- LaB3N (space group I4/mmm), (112)-oriented surface: DFT-r2SCAN surface energy 1.30 J/m2
- Sr2GaNbO6 (space group I4/m), (100)-oriented surface, same orientation, cut at a different position: DFT-r2SCAN surface energy 1.35 J/m2
- MgInAsTe (space group P3m1): DFT-HSE06 calculated band gap 0.95 eV
- CuAl2PN4 (space group I-42m): an optimally tuned hybrid (PBE-based) tuned share of exact exchange at short range 24.6 %, spread of the Wannier function that it's tuned on 3.29 Å²
- cadmium metaborate (space group I-4), ion: Cu, by: interstitial, directions: 1: r2SCAN (on a learned potential's structures, which DFT didn't relax again where its forces were small, with any size correction from that potential's own relaxations) migration barrier for interstitial Cu along the easiest path 1.73 eV
- Sr3Ge2 (space group P4/mbm), (110)-oriented surface: RPBE adsorption energy of C by RPBE 2.83 eV
- Li4Ca3Si2N6 (space group C2/m): an optimally tuned hybrid calculated band gap 4.38 eV
- InSiSe3 (space group P-31m): HSE06+D3 net magnetic moment 0.00 μB/atom
- Mg6SbAsN2 (space group Fm-3m): HSE06 with spin-orbit coupling where it matters, averaged at 300 K, over all directions mean hole mass in HSE06 0.42 mₑ
- zinc-blende ZnSe (space group F-43m): DFT-HSE06 calculated least direct gap 2.47 eV, calculated band gap with spin-orbit coupling 2.33 eV; vs measured: band gap = 2.7 eV (bulk), band gap = 2.67 eV (300 K, direct)
- La4ZnO4TeSe2 (space group I-4m2), (001) surface: DFT-r2SCAN surface energy 0.72 J/m2
- CsInSb (space group C2/m): r2SCAN+rVV10 shear modulus 15 GPa, Young's modulus 36 GPa
- RbNb2W13Bi2 (space group P4/nmm): r2SCAN+rVV10 mean surface energy of the equilibrium shape 0.56 J/m², share of the equilibrium shape on its main form of face 84 %, flatness of the equilibrium shape 9.83, elongation of the equilibrium shape 1, sphericity of the equilibrium shape 0.44
- La2Ru5Ga2 (space group R-3m), (0001)-oriented surface: DFT-r2SCAN adsorption energy of whole N2 in r2SCAN -2.02 eV
- HgBe2Te3 (space group Cmc21): r2SCAN+rVV10 density 6.44 g/cm³, energy above competing phases 34 meV/atom, cohesive energy 3.00 eV/atom
- HoNi4Au (space group F-43m): DFT-r2SCAN density 12.10 g/cm³, energy above competing phases 16 meV/atom, states at Fermi level 0.83 per eV per atom
- Ag10Hg3In3 (space group P-3m1): DFT-r2SCAN volume 19.1 Å³/atom
- Ca2TiSnO6 (space group P2_1/c): DFT-r2SCAN volume 11.8 Å³/atom
- ordered Sr0.75Ca0.25O2 (space group I4/mcm), (114)-oriented surface: DFT-r2SCAN surface energy 0.79 J/m2
- Y2NiGa (space group Amm2): DFT-PBEsol formation energy -0.51 eV/atom
- LaAl2N3 (space group Cmc2_1), V_N⁰, nitrogen-rich environment: DFT-r2SCAN formation energy 4.30 eV
- Ba2HfTiO6 (space group Fm-3m): r2SCAN+U calculated least direct gap 3.01 eV, calculated band gap with spin-orbit coupling 2.98 eV; vs measured: BaHf0.5Ti0.5O3 (alloy, amorphous): optical gap = 4.6 eV (film, spectroscopic ellipsometry)
- DyCo2In (space group Pmma), (001)-oriented surface: DFT-r2SCAN adsorption energy of whole NH3 in r2SCAN -0.97 eV
- Sr3Al2Ge3O12 (space group Ia-3d), (100)-oriented surface: DFT-r2SCAN (remark: may be polar) surface energy 1.33 J/m2